Simulation summary

Crystal  Space group  Theory  Theoretical VBM–CBM gap [eV]
C₂H₆S₂  P2₁/c  HSE06  4.88